Simulation summary

r²SCAN+rVV10 on rev-vdW-DF2 geometries gives an ordered monolayer of the thiol C18H38S (R-SH → RS* + ½ H2, R = octadecyl) on pristine (111) facet of Cu (3.64 molecules per nm², 1 per cell) (remark: not checked against measurements; without the metal adatoms that real thiolates bind) a ΔE_rxn per molecule (vs uncoated surface + gas, negative if favourable) of -2.89 eV.